| Formula | Symmetry | Functional | Result |
|---|---|---|---|
| Mg3Sc2TaN6 | C2/m | DFT-r2SCAN | field gradient Vzz (Sc) 0.78 ×10²¹ V/m²; field gradient's asymmetry (Sc) 0.31; quadrupole coupling size (Sc) 4.13 MHz; highest NQR line (Sc) 0.877 MHz; field gradient Vzz (Ta) -2.81 ×10²¹ V/m²; field gradient's asymmetry (Ta) 0.47 |
| Hf5NbRu6 | Immm | DFT-r2SCAN | interband ε2 (3 eV) 21; interband ε2 (5 eV) 15 |
| Ba3TeSe2 | Immm | r2SCAN+rVV10 | formation energy -2.3 eV/atom |
| LaCoH6 | R-3m | DFT-HSE06 | calculated least direct gap 3.47 eV; calculated band gap with spin-orbit coupling 3.17 eV |